Formula	Method	Remark	h_Au above the outer atomic plane (q = 0) [Å]	Bader net charge on gold in charge state 0 [e]
an adatom of Au on free-standing monolayer MoS2 (2H) under 4% biaxial tension	HSE06	such sites, shapes and spins missed their lab check	2.34	-0.04